Computed values

Rb₃ICl₂F₆ [C2/m, monoclinic] by PBEsol → mean electron mass 1.09 electron masses
LaCuS₂ [P3m1, trigonal], [0001]–[11̄00] shear strain: +0.75% by r2SCAN+SOC → theoretical band gap 1.78 eV
Ga₄PAsSb₂ [R3m, rhombohedral], at 3 gigapascals by PBEsol (remark: without LO-TO splitting) → top optical phonon 361 cm⁻¹
HfTiCu₄In₂ [P4/mmm, tetragonal] by LDA → energy of formation -0.18 eV per atom
Ga₄NP₂Sb [R3m, rhombohedral], lattice parameters set to Ga₄NP₂As values by SevenNet-l3i5 (machine-learned potential) (remark: without LO-TO splitting) → top optical phonon 473 cm⁻¹
AgBiS [Pnma], on the lattice of AgSbS by optB88-vdW → theoretical band gap 0.00 eV
Ni₆Cu₂C [Fm3̄m, cubic] by LDA → volume 9.9 Å³ per atom
KRb₂TlCl₆ [R3̄, rhombohedral] by SG4 → lowest optical phonon at the zone centre (negative if imaginary) 45.49 cm⁻¹, mean electronic relative permittivity 2.730, long-wavelength refractive index (mean over directions) 1.652, birefringence (extraordinary less ordinary index) 0.030